DFT results

W on Ti's site in amorphous Ti35Al15N50, mean over sites by RPBE on r²SCAN geometries (remark: not checked against measurements; a learned potential made the glass; some hops differ from the host atom's; sites were chosen for an easy hop of the host's atom) → attractive interaction energy with a neighbouring Ti vacancy (negative if repulsive) 0.03 eV, ΔQ relative to Ti self-diffusion (ΔE_m − E_b, vacancy mechanism, E_b > 0 for attraction) 0.09 eV
Cu at an Ti site in a-Ru50Ti50, mean over sites by DFT (r2SCAN) (remark: not checked against measurements; a learned potential made the glass; only 1 site gave a value; sites were chosen for an easy hop of the host's atom) → attractive interaction energy with a neighbouring Ti vacancy (negative if repulsive) 0.10 eV, jump barrier into an adjacent titanium vacancy 0.99 eV
Li at an Ti site in a-TiN, mean over sites by RPBE on r²SCAN geometries (remark: not checked against measurements; a learned potential made the glass; sites were chosen for an easy hop of the host's atom) → attractive interaction energy with a neighbouring Ti vacancy (negative if repulsive) -0.05 eV
Ag at an Ti site in a-Ti42Si8N50, mean over sites by PBEsol on r²SCAN geometries (remark: not checked against measurements; a learned potential made the glass; some hops differ from the host atom's; sites were chosen for an easy hop of the host's atom) → attractive interaction energy with a neighbouring Ti vacancy (negative if repulsive) -0.09 eV
Si on Ti's site in amorphous TiSi, mean over sites by RPBE on r²SCAN geometries (remark: not checked against measurements; a learned potential made the glass; some hops differ from the host atom's; sites were chosen for an easy hop of the host's atom) → attractive interaction energy with a neighbouring Ti vacancy (negative if repulsive) -0.22 eV, ΔQ relative to Ti self-diffusion (ΔE_m − E_b, vacancy mechanism, E_b > 0 for attraction) -0.27 eV
W at an Ti site in a-Ti42C17N41, mean over sites by RPBE on r²SCAN geometries (remark: not checked against measurements; a learned potential made the glass; sites were chosen for an easy hop of the host's atom) → attractive interaction energy with a neighbouring Ti vacancy (negative if repulsive) 0.12 eV, jump barrier into an adjacent titanium vacancy 2.04 eV, ΔQ relative to Ti self-diffusion (ΔE_m − E_b, vacancy mechanism, E_b > 0 for attraction) 0.59 eV